Computed values

Q: What does r2SCAN give for Hf4C2S (space group R-3m)?
A: The magnetisation is 0.035 T and the spin polarisation at Fermi level is 51 %.

Task: estimate the r2SCAN result for Zn3Ga2Cr12Se24 (space group I-4m2, No. 119).
Answer: magnetisation 0.48 T

Q: What does r2SCAN+rVV10 give for K2(O2)Cl2 (space group P-3m1, No. 164)?
A: The magnetisation is 0.15 T.

Task: estimate the r2SCAN result for AlRuF6 (space group R-3, No. 148).
Answer: magnetisation 0.13 T

Task: estimate the r2SCAN+rVV10 result for TlMnZrTe3 (space group Cmcm, No. 63).
Answer: magnetisation 0.27 T and spin polarisation at Fermi level -100 %

Task: estimate the r2SCAN result for Nb3Fe8Zn (space group R3m, No. 160).
Answer: magnetisation 1.14 T and spin polarisation at Fermi level 15 %

Task: estimate the r2SCAN+rVV10 result for Rb3CaCe3Se8 (space group R-3m, No. 166).
Answer: magnetisation 0.023 T and spin polarisation at Fermi level 100 %

Task: estimate the r2SCAN+U result for AlPuF6 (space group Fm-3m, No. 225).
Answer: magnetisation 0.42 T

Task: estimate the r2SCAN result for Ca5Ga2Bi (space group I4/mcm).
Answer: magnetisation 0.091 T and spin polarisation at Fermi level -4 %

Task: estimate the r2SCAN result for Sc9Sn3C2 (space group P-3m1, No. 164).
Answer: magnetisation 0.14 T and spin polarisation at Fermi level 36 %

Q: What does r2SCAN give for K2PaWO6 (space group Fm-3m)?
A: The magnetisation is 0.081 T and the spin polarisation at Fermi level is 100 %.

Task: estimate the r2SCAN+U result for Cr(PO4)(OH) (space group P-1).
Answer: magnetisation 0.29 T and spin polarisation at Fermi level 100 %